First-principles data

## MgAg4Zn2Ga2 [#12]
DFT-r2SCAN results
interband ε2 (0.5 eV): 89
interband ε2 (0.75 eV): 68
interband ε2 (1 eV): 55
interband ε2 (1.25 eV): 45
interband ε2 (1.5 eV): 37
interband ε2 (2 eV): 24

## CaMg2Pd3 [#123]
DFT-r2SCAN results
interband ε2 (0.5 eV): 71
interband ε2 (0.75 eV): 40
interband ε2 (1 eV): 16
interband ε2 (1.25 eV): 9.3
interband ε2 (1.5 eV): 7.1
interband ε2 (2 eV): 8.8

## La6P2TeS3 [#12]
r2SCAN+rVV10 results
interband ε2 (0.5 eV): 35
interband ε2 (0.75 eV): 10
interband ε2 (1 eV): 3.9
interband ε2 (1.25 eV): 2.0
interband ε2 (1.5 eV): 1.3
interband ε2 (2 eV): 1.2

## MgAg [#62]
DFT-r2SCAN results
interband ε2 (0.5 eV): 59
interband ε2 (0.75 eV): 87
interband ε2 (1 eV): 42
interband ε2 (1.25 eV): 20
interband ε2 (1.5 eV): 12
interband ε2 (2 eV): 6.8

## BaMg5In2 [#71]
DFT-r2SCAN results
interband ε2 (0.5 eV): 39
interband ε2 (0.75 eV): 30
interband ε2 (1 eV): 20
interband ε2 (1.25 eV): 21
interband ε2 (1.5 eV): 35
interband ε2 (2 eV): 25

## ScPd2Al [P4/mmm]
DFT-r2SCAN results
interband ε2 (3 eV): 8.3
interband ε2 (5 eV): 8.4

## ScHf2Rh5 [#55]
DFT-r2SCAN results
interband ε2 (3 eV): 17
interband ε2 (5 eV): 15

## MgHfGa [#194]
DFT-r2SCAN results
interband ε2 (0.5 eV): 24
interband ε2 (0.75 eV): 20
interband ε2 (1 eV): 34
interband ε2 (1.25 eV): 29
interband ε2 (1.5 eV): 23
interband ε2 (2 eV): 19

## Mg3HfPd12 [#123]
DFT-r2SCAN results
interband ε2 (3 eV): 12
interband ε2 (5 eV): 5.6

## Ca2InN [#63]
DFT-r2SCAN results
interband ε2 (0.5 eV): 18
interband ε2 (0.75 eV): 36
interband ε2 (1 eV): 10
interband ε2 (1.25 eV): 6.4
interband ε2 (1.5 eV): 5.5
interband ε2 (2 eV): 10

## CaCu5P2 [Immm]
DFT-r2SCAN results
interband ε2 (0.5 eV): 29
interband ε2 (0.75 eV): 24
interband ε2 (1 eV): 19
interband ε2 (1.25 eV): 12
interband ε2 (1.5 eV): 7.8
interband ε2 (2 eV): 6.1

## CaIn6Sn [#123]
DFT-r2SCAN results
interband ε2 (3 eV): 7.3
interband ε2 (5 eV): 2.2